Computed values

Si(100)-(2×1), with one H on each dimer atom, one impact of a neutral 50 eV Ar atom, incident at 55° from the normal, on a line that passes 1.74 Å from H 1.4 Å above the top and 0.54 Å from H 1.4 Å above the top, slab at 0 K | r2SCAN molecular dynamics (remark: one trajectory, not a mean) | maximum depth d_max of Ar below the topmost host atom (negative above it): -0.40 angstrom | closest-approach distance r_min of the projectile to any hydrogen atom: 1.71 angstrom | closest-approach distance r_min of the projectile to any silicon atom: 1.59 angstrom | max. recoil KE of any Si slab atom: 8.40 eV | max. recoil KE of any H slab atom: 3.66 eV
restructured bare β-Si₃N₄(0001) surface, one impact of a neutral 35 eV Ar atom, incident along the normal, aimed at a point 0.1 Å from the highest Si atom, on a line that passes 0.10 Å from Si 0.6 Å below the top and 1.66 Å from N at the top, slab at 0 K | r2SCAN molecular dynamics (remark: one trajectory, not a mean) | maximum depth d_max of Ar below the topmost host atom (negative above it): -0.47 angstrom | closest-approach distance r_min of the projectile to any nitrogen atom: 1.99 angstrom | closest-approach distance r_min of the projectile to any silicon atom: 1.41 angstrom | max. recoil KE of any Si slab atom: 14.42 eV | max. recoil KE of any N slab atom: 7.11 eV
initially bare TiN(100), after adding 8.4 O per nm², one impact of a neutral 25 eV Ar atom, incident along the normal, aimed at a point 0.1 Å from the highest Ti atom, on a line that passes 0.10 Å from Ti at the top and 1.90 Å from O 0.2 Å above the top, slab at 0 K | r2SCAN molecular dynamics (remark: one trajectory, not a mean) | maximum depth d_max of Ar below the topmost host atom (negative above it): -1.31 angstrom | closest-approach distance r_min of the projectile to any nitrogen atom: 3.26 angstrom | closest-approach distance r_min of the projectile to any oxygen atom: 2.24 angstrom | closest-approach distance r_min of the projectile to any titanium atom: 1.53 angstrom | max. recoil KE of any Ti slab atom: 14.21 eV | max. recoil KE of any N slab atom: 2.62 eV
reconstructed a-SiO₂ surface with F, one impact of a neutral 15 eV Ar atom, incident along the normal, aimed at a point 0.1 Å from the highest atom, which is F, on a line that passes 0.10 Å from F 0.8 Å above the top and 1.02 Å from Si 0.4 Å below the top, slab at 0 K | RPBE molecular dynamics (remark: not checked against measurements; one trajectory, not a mean; a learned potential made the glass) | maximum depth d_max of Ar below the topmost host atom (negative above it): -0.84 angstrom | maximum recoil energy ER,max over slab atoms: 8.61 eV
bare monoclinic HfO2(-111), one impact of a neutral 25 eV Ar atom, incident at 55° from the normal, on a line that passes 1.80 Å from Hf 1.2 Å below the top and 1.58 Å from O 0.4 Å below the top, slab at 0 K | r2SCAN molecular dynamics (remark: one trajectory, not a mean) | maximum depth d_max of Ar below the topmost host atom (negative above it): -0.47 angstrom | closest-approach distance r_min of the projectile to any hafnium atom: 2.01 angstrom | closest-approach distance r_min of the projectile to any oxygen atom: 1.69 angstrom | max. recoil KE of any O slab atom: 7.86 eV | max. recoil KE of any Hf slab atom: 0.76 eV
bare a-InGaZnO₄ surface, one impact of a neutral 35 eV Ar atom, incident along the normal, aimed at a point 0.1 Å from the middle of the widest gap between the top atoms, on a line that passes 1.13 Å from O 1.8 Å below the top and 1.83 Å from Zn 2.4 Å below the top, slab at 0 K | r2SCAN molecular dynamics (remark: one trajectory, not a mean; a learned potential made the glass) | maximum depth d_max of Ar below the topmost host atom (negative above it): 3.82 angstrom | closest-approach distance r_min of the projectile to any gallium atom: 2.56 angstrom | closest-approach distance r_min of the projectile to any indium atom: 1.79 angstrom | closest-approach distance r_min of the projectile to any oxygen atom: 1.68 angstrom | closest-approach distance r_min of the projectile to any zinc atom: 1.70 angstrom | max. recoil KE of any O slab atom: 7.54 eV